| Formula | Case | Theory | Remark | E$_{elec}$(products) − E$_{elec}$(reactants) [eV] | Reaction free energy at 200 °C with each gas at 1 bar [eV] | Reaction free energy at 300 °C with each gas at 1 bar [eV] | Reaction free energy at 400 °C with each gas at 1 bar [eV] |
|---|---|---|---|---|---|---|---|
| the reaction Ru(acac)3(g) + 24 N2O(g) → Ru(s) + 15 CO2(g) + 21/2 H2(g) + 24 N2(g) | acac: acetylacetonate | RPBE//rev-vdW-DF2 | this method missed its lab check, putting depositions too far uphill | -55.82 | -75.03 | -78.38 | -81.79 |